Formula  Space group  Method  Enthalpy of formation [eV atom⁻¹]
ThPuTe$_2$  Fm$\bar{3}$m, cubic  DFT-r2SCAN  -1.36
Ag2BaTiSe4  I222  DFT-PBE  -0.97